DFT results

| formula | space group | system | theory | conduction band minimum below the vacuum level [eV] |
|---|---|---|---|---|
| tetragonal KHBr₂ | #140 | (100) surface, slab thickness = 3.6 Å | SCAN | 1.6 |
| SiBiTe₃ | - | isolated sheet | LDA | 4.3 |